* S1 Se1 Zr1 (P3m1, No. 156): rSCAN calculated direct gap E_g,dir 1.490 eV